| Crystal | Space group | System | Functional | Remark | Relative total energy (Pnnm phase taken as zero) [meV per atom] |
|---|---|---|---|---|---|
| pyrite copper disulfide | - | Pa-3 symmetry before optimization | SevenNet-l3i5 (machine-learned potential) | doubtful: it includes the strain energy of another functional's geometry | -5.29 |
| indium monosulfide | P63mc | - | WC | doubtful: it includes the strain energy of another functional's geometry | 247.6 |
| pyrite-type cobalt ditelluride | - | - | LDA (VWN) | doubtful: it includes the strain energy of another functional's geometry | -0.69 |
| PtGe2 | P6/mmm | - | r²SCAN | doubtful: it includes the strain energy of another functional's geometry | 723.7 |
| MnZnTe2 | R3m | - | PBEsol | not the ground state; doubtful: it includes the strain energy of another functional's geometry | -78.27 |
| rutile-type calcium bromide | P42/mnm | - | LDA (VWN) | doubtful: it includes the strain energy of another functional's geometry | 7.32 |
| Al2SiO5 | Cmcm | - | PET-OMat-S (machine-learned potential) | - | 108.0 |
| iron ditelluride | P-3m1 | - | SevenNet-0 (machine-learned potential) | not the ground state; doubtful: it includes the strain energy of another functional's geometry | 98.24 |